Calculated properties

Compound; Symmetry; System; Method; Remark; Fermi contact term for ⁶⁹Ga [MHz]; b(⁶⁹Ga) (axial hf term, A∥ = a + 2b) [MHz]
wurtzite GaN; -; gallium-site gold (Au_Ga), charge 0, spin 1, about Cs symmetry, nucleus: Ga with 4 N at 1.93 to 1.96 Å, 3.12 Å from the atom with the most spin, mean of 2 alike; r2SCAN on HSE06 geometries; "the ground state is unsure; rough, as it's sensitive to the k-mesh; the isotropic part lacks core polarization; in a test radical the isotropic part was over 25% off the all-electron value"; -9.51; 1.32
β-Ga2O3; C2/m; Li on Ga's site next to Zr on Ga's site, charge +1, spin 1, on the Ga site with 4 O at a mean 1.84 Å and the Ga site with 6 O at a mean 2.00 Å, about C1 symmetry, nucleus: Ga with 4 O at 1.81 to 1.89 Å, 3.54 Å from the atom with the most spin; DD-PBE0 on HSE06 geometries; the isotropic part lacks core polarization; -40.3; 0.69